## tetragonal Co2Ir4GaAl in P4/mmm, No. 123
r2SCAN+rVV10 results
lowest optical phonon frequency at Γ (imaginary shown as negative): 83.69 cm-1

## orthorhombic BaSrPb2Zn2N4 in Amm2, No. 38
PBEsol+D3(BJ) results
remark: doubtful: it includes the strain energy of another functional's geometry
formation energy: -0.09 eV per atom

## LaInZnTe3 in Cmcm
PBEsol results
cell volume per atom: 31.9 Å³ per atom

## CdHgZn4O6 in P3m1
MACE-MPA-0+D3(BJ) (machine-learned potential) results
formation energy: -1.26 eV per atom